Simulation summary

DFT-HSE06 gives NaMg2AlS4 (space group I-42m) a cell parameter a of 5.963 Å and a c lattice constant of 10.24 Å.

DFT-r2SCAN gives N substituting for O (site 4 of 4) in LaTiP2O8 (space group C2) (1 in 32) a cell parameter a of 8.055 Å, a unit cell dimension b of 5.257 Å, a c lattice constant of 7.307 Å, a mean dopant–nearest-neighbour distance of 1.579 Å and a volumetric strain based on volume per atom of -0.012 %.

DFT-r2SCAN gives monoclinic Nb2Te (space group C2/m, no. 12) a cell parameter a of 14.71 Å, a unit cell dimension b of 3.558 Å and a c lattice constant of 9.596 Å.

DFT-r2SCAN predicts that nickel incorporated on the cobalt sublattice (Ni(Co)) (site 1 of 2) in C14 NbCo2 (space group P63/mmc, no. 194) (1 out of 24) has a cell parameter a of 4.780 Å, a c lattice constant of 7.931 Å, an average distance from the impurity site to the 6 nearest atoms of 2.435 Å and a volumetric strain based on volume per atom of -0.099 %.

DFT-r2SCAN gives yttrium incorporated on the barium sublattice (Y(Ba)) in rhombohedral Ba6IrPt2 (space group R-3, no. 148) (1 out of 24) a cell parameter a of 7.812 Å, a c lattice constant of 22.30 Å, an average distance from the impurity site to the 3 nearest atoms of 2.760 Å and a volumetric strain based on volume per atom of -1.691 %.

DFT-PBEsol gives rhenium incorporated on the manganese sublattice (Re(Mn)) in tetragonal MnNi5Sb (space group P4/mmm, no. 123) (1 out of 4) a cell parameter a of 3.532 Å, a c lattice constant of 7.196 Å, an average distance from the impurity site to the 12 nearest atoms of 2.486 Å and a volumetric strain based on volume per atom of 1.155 %.

DFT-PBEsol gives orthorhombic Pd2Ni3GeSi3 (space group Amm2, no. 38) a cell parameter a of 3.583 Å, a unit cell dimension b of 10.75 Å, a c lattice constant of 5.978 Å, a D_calc of 7.875 g/cm^3, an average nearest-neighbour interatomic distance of 2.371 Å and a shortest interatomic distance d_min of 2.298 Å.

DFT-r2SCAN gives tetragonal MgSc3Fe2 (space group P4/mmm, no. 123) a cell parameter a of 3.151 Å, a c lattice constant of 10.76 Å, a D_calc of 4.210 g/cm^3, an average nearest-neighbour interatomic distance of 2.734 Å and a shortest interatomic distance d_min of 2.629 Å.